Computed values

β-TiCu3, -1.5% [100] uniaxial strain
functional: PET-OMAD-S (machine-learned potential)
volume per atom: 12.3 Å³/atom